{"formula": "zinc blende cadmium sulphide", "case": "point defect Ir_{Cd}, 1 in 16", "xc": "DFT-r2SCAN", "M_tot per cell [μ_B]": 3, "maximum local spin moment [μ_B]": 1.589}